Computed values

rhombohedral CaCoF6 (R-3m, no. 166) by mBEEF (remark: doubtful: it includes the strain energy of another functional's geometry) → enthalpy of formation -2.61 eV per atom
monoclinic Cu2OSe (Cc, no. 9) by r²SCAN → enthalpy of formation -0.33 eV per atom
YPdRhGe2 (I-4m2) by MS-B86bl → enthalpy of formation -0.90 eV per atom
tetragonal AgAu3Ta4Zr4 (I4mm, no. 107) by LDA (remark: doubtful: it includes the strain energy of another functional's geometry) → enthalpy of formation -0.28 eV per atom
tetragonal BaCuFP (P4/nmm, no. 129) by optPBE-vdW → enthalpy of formation -1.89 eV per atom
Hf2CAs (P63/mmc) by BEEF-vdW → enthalpy of formation -0.97 eV per atom
monoclinic Ag4STe3Ti (Cm, no. 8) by PBEsol → enthalpy of formation -0.29 eV per atom
orthorhombic Be3Cd2S3Se2 (Imm2, no. 44) by r2SCAN+rVV10 → enthalpy of formation -0.92 eV per atom